According to HSE06 hybrid DFT, MgSnGe$_{2}$O$_{6}$ (space group R3, #146) (remark: doubtful: it includes the strain energy of another functional's geometry) has a formation energy of -1.80 eV per atom.
According to DFT (PBEsol), TiSbP3 (space group Pm) has a formation energy of -0.28 eV per atom.
According to DFT-LDA, ScSbS$_{3}$ (space group P2$_{1}$/m, #11) (remark: doubtful: it includes the strain energy of another functional's geometry) has a formation energy of -1.18 eV per atom.
At the SCAN+rVV10 level, PbSn5Te6 (space group C2/m) (remark: doubtful: it includes the strain energy of another functional's geometry) shows a formation energy of -0.24 eV per atom.
At the DFT-LDA level, Ba$_{3}$O (space group Cmme, #67) (remark: doubtful: it includes the strain energy of another functional's geometry) shows a formation energy of -1.34 eV per atom.
According to r2SCAN meta-GGA, CsRbHOCl (space group Cm) has a formation energy of -1.72 eV per atom.
At the DFT (PBEsol) level, Mg$_{4}$Ag$_{5}$Bi (space group P4/mmm, #123) shows a formation energy of -0.17 eV per atom.
At the optB88-vdW level, Ca$_{4}$GeTe$_{4}$Se (space group I4, #79) (remark: doubtful: it includes the strain energy of another functional's geometry) shows a formation energy of -1.53 eV per atom.
At the BEEF-vdW level, Sb$_{4}$Se$_{4}$TeS (space group C2/m, #12) shows a formation energy of -0.21 eV per atom.
According to PET-OMat-S (machine-learned potential), CaPtCuGa$_{2}$ (space group P4/nmm, #129) has a formation energy of -0.60 eV per atom.
According to DFT (PBEsol), AgZn$_{2}$Ga (space group R3m, #160) has a formation energy of -0.01 eV per atom.
At the HSE06 hybrid DFT level, MoFe$_{2}$Pt$_{3}$ (space group P4/mmm, #123) (remark: doubtful: it includes the strain energy of another functional's geometry) shows a formation energy of -0.44 eV per atom.